According to DD-RSH-CAM with spin-orbit coupling, CsZnAuS2 (space group Cmme) has a computed DD-RSH-CAM minimum direct gap minus fundamental gap of 0.02 eV.